Simulation summary

## BaB2O4 (Pbca)
r²SCAN results
formation enthalpy: -2.88 eV/atom

## Ce2RuAl3 (R-3m)
PBE results
formation enthalpy: -0.49 eV/atom

## Na3ScBr6 (P-31c)
r²SCAN results
formation enthalpy: -1.87 eV/atom

## BaTiN2 (P4/nmm)
HSE06 results
formation enthalpy: -1.38 eV/atom

## CeRu2Al5 (Immm)
PBE results
formation enthalpy: -0.51 eV/atom

## CsNaCdTe2 (Cccm)
HSEsol results
formation enthalpy: -0.96 eV/atom

## RuSb2Te (P-1)
r²SCAN results
formation enthalpy: -0.31 eV/atom

## SrAgBi (P63mc)
PBE results
formation enthalpy: -0.62 eV/atom

## CsAuSb (Cmcm)
HSEsol results
formation enthalpy: -0.43 eV/atom

## HgThF6 (P21/m)
r²SCAN results
formation enthalpy: -3.38 eV/atom

## NaPdBr4 (P21/c)
r2SCAN+rVV10 results
formation enthalpy: -0.78 eV/atom

## elpasolite Cs2NaYBr6
PBE results
formation enthalpy: -1.86 eV/atom

## Cs4Ge5Si4 (I4mm)
r²SCAN results
formation enthalpy: -0.12 eV/atom

## Pt5Se8 (C2/m)
r²SCAN results
formation enthalpy: -0.32 eV/atom

## YIr3Si2 (P6/mmm)
r²SCAN results
formation enthalpy: -1.01 eV/atom

## TmAu2 (I4/mmm)
PBE results
formation enthalpy: -0.90 eV/atom

## Rb2SbF5 (Cmcm)
PBE results
formation enthalpy: -2.62 eV/atom

## K3Sc5O9 (P-3m1)
PBE results
formation enthalpy: -2.91 eV/atom

## BaAg2Pb2 (I4/mmm)
r²SCAN results
formation enthalpy: -0.34 eV/atom

## CsK2LaCl6 (Fm-3m)
r2SCAN+rVV10 results
formation enthalpy: -2.31 eV/atom

## Fe2PoO5 (P4/mmm)
r2SCAN+U results
formation enthalpy: -1.42 eV/atom

## NaMnTiCl7 (R3)
PBE results
formation enthalpy: -1.46 eV/atom

## Zn4MnTe5 (I-4)
r2SCAN+rVV10 results
formation enthalpy: -0.53 eV/atom

## FeCrO3(PO4) (P1)
r2SCANh results
formation enthalpy: -1.91 eV/atom